DFT results

Formula	Symmetry	Method	Highest mode slope [cm-1/GPa]	Highest mode Gruneisen parameter	Least Gruneisen parameter of modes from 50 cm-1	Bulk modulus [GPa]
Ti2ZnN	P63/mmc	r2SCAN	4.4	1.09	0.6	152